Calculated properties

PBEsol predicts that a sheet of GeSiO3 (at the lattice parameters of GeTiO3) has a VBM depth below vacuum of 5.6 eV.
revPBE gives a sheet of ZrNBr a VBM depth below vacuum of 6.1 eV.